amorphous gallium zinc oxide with an atomic Ga:Zn ratio of 5:1, Ga atom (neighbours O at 1.81, 1.82, 1.87 and 1.89 Å; nearest metal Ga at 3.02 Å; 5.18 Å from the defect) at an O vacancy holding one H (charge 0; as H on metal; the missing O was bonded to 3 Ga; nearest metals Ga at 1.8 Å, Ga at 1.9 Å, Ga at 2.8 Å, Ga at 2.9 Å and Zn at 3.4 Å) | LAK on r²SCAN geometries (remark: not checked against measurements; a learned potential made the glass; the structure isn't a minimum in HSE06; the isotropic part lacks core polarization; this form is never the stable one in HSE06) | isotropic component of the ⁶⁹Ga hyperfine coupling tensor: 39.5 MHz | principal ⁶⁹Ga hyperfine coupling constant of smallest magnitude: 36.6 MHz | principal value of A(⁶⁹Ga) with the second-largest magnitude: 37.1 MHz | largest-magnitude principal component of the gallium-69 hyperfine interaction: 45.0 MHz
amorphous Ga2O3, Ga atom (neighbours O at 1.78, 1.79 and 1.94 Å; nearest metal Ga at 2.70 Å; 1.83 Å from the defect) with the most spin in its sphere at an O vacancy holding one H (charge 0; as H on metal; the missing O was bonded to 3 Ga; nearest metals Ga at 1.1 Å, Ga at 1.8 Å, Ga at 3.0 Å, Ga at 3.5 Å and Ga at 3.7 Å) | LAK on r²SCAN geometries (remark: not checked against measurements; a learned potential made the glass; the isotropic part lacks core polarization; this form is never the stable one in HSE06) | isotropic component of the ⁶⁹Ga hyperfine coupling tensor: 1002 MHz | principal ⁶⁹Ga hyperfine coupling constant of smallest magnitude: 935 MHz | principal value of A(⁶⁹Ga) with the second-largest magnitude: 943 MHz | largest-magnitude principal component of the gallium-69 hyperfine interaction: 1128 MHz
reduced-density amorphous InGaZnO4 (ρ = 5.53 g cm⁻³), Ga atom (neighbours O at 1.83, 1.83, 1.85 and 1.88 Å; nearest metal Zn at 3.06 Å; 3.59 Å from the defect) at interstitial H (charge 0; as H on metal; nearest metals Zn at 1.7 Å, Zn at 1.8 Å, Ga at 3.1 Å, Zn at 3.4 Å and Ga at 3.6 Å) | LAK on r²SCAN geometries (remark: a learned potential made the glass; the structure isn't a minimum in HSE06; the isotropic part lacks core polarization; this form is never the stable one in HSE06) | isotropic component of the ⁶⁹Ga hyperfine coupling tensor: -60.6 MHz | principal ⁶⁹Ga hyperfine coupling constant of smallest magnitude: -59.6 MHz | principal value of A(⁶⁹Ga) with the second-largest magnitude: -60.5 MHz | largest-magnitude principal component of the gallium-69 hyperfine interaction: -61.7 MHz
amorphous In-Ga oxide (In:Ga = 1:5), Ga atom (neighbours O at 1.87, 1.88 and 1.88 Å; nearest metal Ga at 3.12 Å; 1.55 Å from the defect) with the most spin in its sphere at an O vacancy (charge +1; the missing O was bonded to 3 Ga; nearest metals Ga at 1.5 Å, Ga at 2.4 Å, Ga at 2.7 Å, Ga at 2.8 Å and Ga at 3.1 Å) | r²SCAN (remark: not checked against measurements; a learned potential made the glass; it may ionize in a larger cell; this method's Ga and In couplings were 30 to 70% too small in two measured radicals; the isotropic part lacks core polarization; this form is never the stable one in HSE06) | isotropic component of the ⁶⁹Ga hyperfine coupling tensor: 3420 MHz | principal ⁶⁹Ga hyperfine coupling constant of smallest magnitude: 3360 MHz | principal value of A(⁶⁹Ga) with the second-largest magnitude: 3361 MHz | largest-magnitude principal component of the gallium-69 hyperfine interaction: 3540 MHz